B3N2P [#8], neutral vacancy on the N sublattice (site 3 of 4), supercell size: 36 atoms, reference: pure elements; PBEsol; energy of formation 2.98 eV
ordered Mg0.2Cd0.8Se [#8], neutral vacancy on the Se sublattice (site 1 of 5), supercell size: 30 atoms, reference: pure elements; PET-OMat-S+D3(BJ) (machine-learned potential); energy of formation 2.91 eV
InAlZnSe4 [#82], neutral Al-on-In antisite defect, supercell size: 35 atoms, reference: pure elements; PBE; energy of formation -0.76 eV
ordered Sn0.25Ge0.75 [#115], neutral Sn-on-Ge antisite defect (next to 4 Ge), 32-atom simulation cell, Ge-rich chemical potentials; LDA; energy of formation -0.17 eV
ε-iron monosilicide, neutral Si-on-Fe antisite defect, 32-atom simulation cell, Fe-rich chemical potentials; PET-OMat-S (machine-learned potential); energy of formation 2.60 eV
InSb [Cmcm], neutral Sb-on-In antisite (site 1 of 2), 24-atom cell, Sb-rich; PET-OMat-S (machine-learned potential); energy of formation 0.25 eV
Sr3SeTe2 [P-6m2], neutral Se vacancy, 24-atom cell, from the pure elements; PET-OMat-S+D3(BJ) (machine-learned potential); energy of formation 4.81 eV
chalcopyrite copper gallium disulfide [#122], neutral H in an interstitial position, supercell size: 32 atoms, reference: pure elements; PET-OMat-S (machine-learned potential); energy of formation 1.33 eV
Ta2Nb2CuAgAl10 [I4/mmm], neutral Al-on-Nb antisite, 32-atom cell, from the pure elements; WC (remark: doubtful: it includes the strain energy of another functional's geometry); energy of formation 1.02 eV
ordered WS0.25Se1.75 [#156], neutral S-on-W antisite defect (site 1 of 4), supercell size: 36 atoms, reference: pure elements; SevenNet-0 (machine-learned potential) (remark: doubtful: it includes the strain energy of another functional's geometry); energy of formation 4.11 eV
wurtzite CdTe [P63mc], neutral Cd-on-Te antisite, 36-atom cell, Te-rich; SevenNet-l3i5+D3(BJ) (machine-learned potential); energy of formation 2.82 eV
ordered Hf0.25Zr0.75O2 [#115], neutral vacancy on the Hf sublattice, supercell size: 48 atoms, reference: pure elements; PBEsol; energy of formation 16.86 eV